First-principles data

the study of doping limits (r²SCAN+rVV10, against HSE06's band edges) run on tetragonal ZnNaP (space group P4/nmm, no. 129) finished: p-type dopability limit above the valence band edge = -0.69 eV, depth of the n-type pinning level below the bottom of the conduction band = 0.48 eV